Computed values

formula, space group, theory, result
CuYSi, "P63/mmc, #194", r2SCAN, number of 4d electrons per yttrium atom in filled states 2.1; centroid of the occupied Y 4d PDOS (E_F = 0) -2.71 eV; number of 3d electrons per copper atom in filled states 9.7; centroid of the occupied Cu 3d PDOS (E_F = 0) -3.64 eV; number of 3p electrons per silicon atom in filled states 3.5; centroid of the occupied Si 3p PDOS (E_F = 0) -2.64 eV
Ti6CoP2, P-62m, r2SCAN, number of 3d electrons per titanium atom in filled states 3.0; centroid of the occupied Ti 3d PDOS (E_F = 0) -1.66 eV; number of 3d electrons per cobalt atom in filled states 7.9; centroid of the occupied Co 3d PDOS (E_F = 0) -2.31 eV; number of 3p electrons per phosphorus atom in filled states 3.9; centroid of the occupied P 3p PDOS (E_F = 0) -4.18 eV
GaRh2, "I4/mmm, #139", r2SCAN, number of 4d electrons per rhodium atom in filled states 8.3; centroid of the occupied Rh 4d PDOS (E_F = 0) -2.52 eV; number of 4s electrons per gallium atom in filled states 1.0; centroid of the occupied Ga 4s PDOS (E_F = 0) -7.67 eV; number of 4p electrons per gallium atom in filled states 2.1; centroid of the occupied Ga 4p PDOS (E_F = 0) -4.34 eV
CrH2P3O10·2H2O, "P2/c, #13", r²SCAN+U+rVV10, number of 3d electrons per chromium atom in filled states 4.0; DOS-weighted average of E − E_VBM over occupied Cr 3d states -2.20 eV; number of 1s electrons per hydrogen atom in filled states 0.4; DOS-weighted average of E − E_VBM over occupied H 1s states -7.56 eV; number of 3p electrons per phosphorus atom in filled states 1.1; DOS-weighted average of E − E_VBM over occupied P 3p states -6.57 eV